PBEsol run on N diffusion along the Σ3 (110) twist grain boundary in bcc Mo (remark: the same calculation in r2SCAN missed its lab check) finished: activation energy including any defect formation (along [1-12]) = 1.69 eV, activation energy including any defect formation (along [1-1-1]) = 1.68 eV, activation energy in the easiest direction minus the bulk's = 0.89 eV, activation energy in the easiest direction minus the bulk's, plus the segregation energy = -0.46 eV
PBEsol run on Cr diffusion in bulk Cu (remark: the same calculation in r2SCAN missed its lab check) finished: activation energy including any defect formation = 2.03 eV
PBEsol run on Li diffusion along the Σ11 (113)[1-10] symmetric tilt grain boundary in fcc Rh (remark: the same calculation in r2SCAN missed its lab check) finished: activation energy including any defect formation (along [1-10]) = 2.64 eV, activation energy including any defect formation (along [33-2]) = 3.37 eV, activation energy in the easiest direction minus the bulk's = -1.14 eV, activation energy in the easiest direction minus the bulk's, plus the segregation energy = -1.30 eV